Simulation summary

Within r²SCAN, In3Al2N3As2 [R3m] is found to have a V/N of 18.0 Å3/atom.
BaMgB2O5 [C2, no. 5] (biaxially strained by -0.5% in the (100) plane) was studied in GGA-PBEsol, where its V/N equals 12.9 Å3/atom.
Within HSE, BaRh2Sn [R-3m] (+1.5% uniaxial strain along [0001]) is found to have a V/N of 25.0 Å3/atom.
Hf3ScTi4Sb4 [I4mm, no. 107] was studied in HSE, where its V/N equals 20.1 Å3/atom.
Sr2PtO4 [Cmmm, no. 65] was studied in r²SCAN+D3(BJ)-ATM, where its V/N equals 16.7 Å3/atom.
Within GGA-PBEsol, NbZr3C2N2 [Cmmm] is found to have a V/N of 11.8 Å3/atom.
PtTeSe [P2/m] was studied in r²SCAN+D3(BJ), where its V/N equals 23.0 Å3/atom.
ordered Mg0.5Hg0.5Se [P-4m2, no. 115] was studied in WC, where its V/N equals 27.6 Å3/atom.